First-principles data

At the r2SCAN level, HfTi<sub>5</sub>Mo<sub>2</sub>Ga<sub>4</sub> in C2/m (+0.8% biaxial strain in the (001) plane) shows a cell parameter a of 8.736 Å, a lattice parameter b of 6.881 Å, a lattice parameter c of 6.837 Å, a calculated density of 7.573 g/cm³, a mean NN distance of 2.722 Å and a shortest center-to-vertex distance in the Hf coordination polyhedron of 2.734 Å.